DFT results

transition-state theory on r2SCAN+rVV10 run on unpassivated, adsorbate-free Si(001) surface, 2×1, reaction B2H6(g) → BH3* + BH3* (dissociative adsorption; the two halves go to opposite ends of two neighbouring dimers) at whichever two nearby dimer atoms give the lowest path (bare Si and bare Si), 2.36 nm² cell (remark: this method missed its lab check on barriers) finished: log10 of the reaction rate per free site in s⁻¹ from the gas at 1 Torr and 400 °C = 3.3, log10 of the reaction rate per free site in s⁻¹ from the gas at 1 Torr and 600 °C = 3.1, log10 of the reaction rate per free site in s⁻¹ from the gas at 1 Torr and 800 °C = 3.0, log10 of the reaction rate per free site in s⁻¹ from the gas at 1 Torr and 1000 °C = 3.0, log10 k_int (k_int in s⁻¹, from an intermediate) at 400 °C = 7.7, log10 k_int (k_int in s⁻¹, from an intermediate) at 600 °C = 9.0
transition-state theory on ωB97M-V//r2SCAN+rVV10 run on amorphous SiO2 with 4.1 OH per nm², etch step (*O)3Si(OH) + HCl(g) → (*O)3SiCl + H2O(g) (HCl replacing OH), at a site where one Si atom starts bonded to O at 1.59, O at 1.61, O at 1.64, O at 1.65 Å, 1.45 nm² cell (remark: r2SCAN+rVV10 missed its lab check on barriers; a lower path may exist; one patch of a glass that a learned potential made; one site of one small amorphous model; the surface is metastable, as it has a lower form) finished: log10 of the reaction rate per free site (s⁻¹) from the gas at 1 Torr and 25 °C = -14.4, log10 of the reaction rate per free site (s⁻¹) from the gas at 1 Torr and 250 °C = -7.1, log10 of the reaction rate per free site (s⁻¹) from the gas at 1 Torr and 600 °C = -3.2, log10 of the rate coefficient in s⁻¹ for crossing the activation barrier from the adsorbed state, 25 °C = -10.6, log10 of the rate coefficient in s⁻¹ for crossing the activation barrier from the adsorbed state, 250 °C = -0.7, log10 of the rate coefficient in s⁻¹ for crossing the activation barrier from the adsorbed state, 600 °C = 4.6
transition-state theory on HSE06-D3(BJ)//r2SCAN+rVV10 run on (100)-(2×1) Si0.5Ge0.5 with one H on each dimer atom, etch step (*Ge)2(*SiH)GeH + H2O(g) → (*Ge)(*SiH)GeH(OH) + *GeH (H2O breaking the Ge-Ge back bond), 1.22 nm² cell (remark: r2SCAN+rVV10 missed its lab check on barriers; one random arrangement of the alloy) finished: log10 of the reaction rate per free site (s⁻¹) from the gas at 1 Torr and 25 °C = -23.1, log10 of the reaction rate per free site (s⁻¹) from the gas at 1 Torr and 250 °C = -12.1, log10 of the reaction rate per free site (s⁻¹) from the gas at 1 Torr and 600 °C = -6.2, log10 of the rate coefficient in s⁻¹ for crossing the activation barrier from the adsorbed state, 25 °C = -17.1, log10 of the rate coefficient in s⁻¹ for crossing the activation barrier from the adsorbed state, 250 °C = -5.1